Calculated properties

Q: What does HSE12s give for a NiPS(010) slab (P2₁/c) (8.2 Å thick film) (remark: doubtful: it includes the strain energy of another functional's geometry)?
A: The surface energy is 0.25 J/m2.

Task: estimate the HISS result for a FeCoZn(100) slab (I4mm) (11.4 Å thick film) (remark: doubtful: it includes the strain energy of another functional's geometry).
Answer: surface energy 1.67 J/m2